DFT results

Compound	Space group	System	Theory	Remark	Result
tetragonal CaCuAl	I4/mmm, No. 139	-	MS0	-	density of states within about 0.2 eV of the Fermi level 0.324 states/eV per atom
monoclinic Sr₃Ag₈In₃	C2/m, No. 12	neutral indium-on-silver antisite defect (InAg) (6-fold site), 28-atom supercell	LDA	-	density of states within about 0.4 eV of the Fermi level 0.439 states/eV per atom
(10-10)-oriented hexagonal Mg₆In₂Ga surface	P-62m, No. 189	20.8 Å slab	HSEsol+SOC	doubtful: it includes the strain energy of another functional's geometry	surface energy 0.76 J/m²
monoclinic Mg₃Hg₂STe₄	Cm, No. 8	-	HSE	-	volume 32.3 Å³ per atom
Th3P4-type Th₃Sb₄	-	tellurium substitutional on antimony (TeSb), on 1 of 16 sublattice sites	HSE	doubtful: it includes the strain energy of another functional's geometry	substitution energy -0.31 eV
monoclinic MgPbSSe	P2/m, No. 10	neutral magnesium-on-lead antisite defect (MgPb) (next to 2 S and 4 Se), 32-atom supercell	LAK	-	theoretical widest gap near the Fermi level 1.692 eV; theoretical gap between filled and empty levels 1.692 eV
In3Ga3Al2As8	R3m	neutral As vacancy (site 4 of 8), 64-atom cell	GGA-PBEsol	doubtful	net spin moment of the cell 0.332 μB; largest spin moment on one atom 0.042 μB
(110)-oriented cubic MnFeAs surface	F-43m, No. 216	3.8 Å slab	PBEsol+DMFT	-	largest lasting moment of a d shell in the paramagnet 3.104 μB; largest instantaneous moment of a d shell 3.387 μB